DFT results

Compound, Space group, Functional, Result
AuSnP2, C2/m, r2SCAN, interband ε2 (3 eV) 14; interband ε2 (5 eV) 8.9
Ti6FeSb2, P-62m, r2SCAN, interband ε2 (0.5 eV) 51; interband ε2 (0.75 eV) 42; interband ε2 (1 eV) 34; interband ε2 (1.25 eV) 30; interband ε2 (1.5 eV) 27; interband ε2 (2 eV) 20
LaMgAgIn, F-43m, r2SCAN, interband ε2 (3 eV) 11; interband ε2 (5 eV) 5.9
Sc4Ru3Si, P4/mmm, r2SCAN, interband ε2 (3 eV) 15; interband ε2 (5 eV) 11
La2AgIn8, P4/mmm, r2SCAN, interband ε2 (0.5 eV) 106; interband ε2 (0.75 eV) 55; interband ε2 (1 eV) 42; interband ε2 (1.25 eV) 38; interband ε2 (1.5 eV) 35; interband ε2 (2 eV) 22
FeB, Cmcm, r2SCAN, interband ε2 (3 eV) 14; interband ε2 (5 eV) 8.8
Y5ZnTe4, I4/m, r²SCAN+rVV10, interband ε2 (3 eV) 5.9; interband ε2 (5 eV) 7.6
La2RhAuGa, P21/m, r2SCAN, interband ε2 (0.5 eV) 74; interband ε2 (0.75 eV) 54; interband ε2 (1 eV) 34; interband ε2 (1.25 eV) 26; interband ε2 (1.5 eV) 21; interband ε2 (2 eV) 17
Ti6VRh5, Cmmm, r2SCAN, interband ε2 (0.5 eV) 63; interband ε2 (0.75 eV) 47; interband ε2 (1 eV) 46; interband ε2 (1.25 eV) 44; interband ε2 (1.5 eV) 41; interband ε2 (2 eV) 25
Ag8Au3, C2/m, r2SCAN, interband ε2 (0.5 eV) 77; interband ε2 (0.75 eV) 29; interband ε2 (1 eV) 11; interband ε2 (1.25 eV) 5.1; interband ε2 (1.5 eV) 2.9; interband ε2 (2 eV) 1.2
In6GaSn2, C2/m, r2SCAN, interband ε2 (3 eV) 6.2; interband ε2 (5 eV) 1.4
Sc4RuAl3, P4/mmm, r2SCAN, interband ε2 (0.5 eV) 18; interband ε2 (0.75 eV) 13; interband ε2 (1 eV) 19; interband ε2 (1.25 eV) 24; interband ε2 (1.5 eV) 32; interband ε2 (2 eV) 27
HfRe2, P63/mmc, r2SCAN, interband ε2 (3 eV) 21; interband ε2 (5 eV) 12
Pd, Im-3m, r2SCAN, interband ε2 (3 eV) 9.4; interband ε2 (5 eV) 4.9
CaAu2Si, Cmcm, r2SCAN, interband ε2 (3 eV) 17; interband ε2 (5 eV) 5.8
Sr3Al4, Cmcm, r2SCAN, interband ε2 (3 eV) 8.1; interband ε2 (5 eV) 3.5
BaSrGa2Ge2, P63/mmc, r2SCAN, interband ε2 (0.5 eV) 15; interband ε2 (0.75 eV) 22; interband ε2 (1 eV) 14; interband ε2 (1.25 eV) 11; interband ε2 (1.5 eV) 11; interband ε2 (2 eV) 14
Ca2AuIn3, Pmm2, r2SCAN, interband ε2 (3 eV) 11; interband ε2 (5 eV) 5.2
ScAl8, I4/mmm, r2SCAN, interband ε2 (3 eV) 15; interband ε2 (5 eV) 3.9
Ba2Mg15Al2, R-3m, r2SCAN, interband ε2 (0.5 eV) 99; interband ε2 (0.75 eV) 59; interband ε2 (1 eV) 61; interband ε2 (1.25 eV) 61; interband ε2 (1.5 eV) 49; interband ε2 (2 eV) 20
BaMg3Pd, Pm-3m, r2SCAN, interband ε2 (0.5 eV) 23; interband ε2 (0.75 eV) 18; interband ε2 (1 eV) 9.8; interband ε2 (1.25 eV) 11; interband ε2 (1.5 eV) 10; interband ε2 (2 eV) 13
ordered BaGa2.5Al1.5, P-4m2, r2SCAN, interband ε2 (0.5 eV) 38; interband ε2 (0.75 eV) 31; interband ε2 (1 eV) 24; interband ε2 (1.25 eV) 22; interband ε2 (1.5 eV) 25; interband ε2 (2 eV) 28
Ga3Al4, Immm, r2SCAN, interband ε2 (3 eV) 4.9; interband ε2 (5 eV) 0.97
Y4P3Se, I4/mmm, r2SCAN, interband ε2 (0.5 eV) 4.1; interband ε2 (0.75 eV) 1.0; interband ε2 (1 eV) 0.36; interband ε2 (1.25 eV) 0.23; interband ε2 (1.5 eV) 0.46; interband ε2 (2 eV) 4.8
LaHf2Ir2, I4/mmm, r2SCAN, interband ε2 (0.5 eV) 53; interband ε2 (0.75 eV) 28; interband ε2 (1 eV) 23; interband ε2 (1.25 eV) 22; interband ε2 (1.5 eV) 23; interband ε2 (2 eV) 22
CaZrPt2, P4/mmm, r2SCAN, interband ε2 (0.5 eV) 36; interband ε2 (0.75 eV) 38; interband ε2 (1 eV) 39; interband ε2 (1.25 eV) 21; interband ε2 (1.5 eV) 15; interband ε2 (2 eV) 11
Ca3YHf2As6, C2/m, r2SCAN, interband ε2 (3 eV) 5.5; interband ε2 (5 eV) 10
Nb2VFe3, P63/mmc, r2SCAN, interband ε2 (0.5 eV) 105; interband ε2 (0.75 eV) 77; interband ε2 (1 eV) 69; interband ε2 (1.25 eV) 51; interband ε2 (1.5 eV) 43; interband ε2 (2 eV) 31
CaRuAs2, P4/nmm, r2SCAN, interband ε2 (0.5 eV) 6.2; interband ε2 (0.75 eV) 22; interband ε2 (1 eV) 10; interband ε2 (1.25 eV) 8.5; interband ε2 (1.5 eV) 11; interband ε2 (2 eV) 17
Sc6Ge2PTe3, C2/m, r2SCAN, interband ε2 (0.5 eV) 0.46; interband ε2 (0.75 eV) 1.7; interband ε2 (1 eV) 5.6; interband ε2 (1.25 eV) 12; interband ε2 (1.5 eV) 15; interband ε2 (2 eV) 14
La3Rh3Ga8, Immm, r2SCAN, interband ε2 (3 eV) 16; interband ε2 (5 eV) 9.6
VGaAl2, I4/mmm, r2SCAN, interband ε2 (3 eV) 22; interband ε2 (5 eV) 24